rev-vdW-DF2 gives Ti(CH3CH(CH3)O)(NH2) on the mixed N/Ti termination of TiN(100) a shortest Ti–N bond length between adsorbate and surface of 1.87 Å, a nearest-neighbor distance from adsorbate Ti to surface Ti of 2.88 Å, a shortest O–Ti bond length between adsorbate and surface of 2.21 Å, a shortest N–Ti bond length between adsorbate and surface of 2.26 Å, a carbon–carbon bond length in the adsorbate of 1.52 Å and a Ti-O bond length of the adsorbed species of 1.91 Å.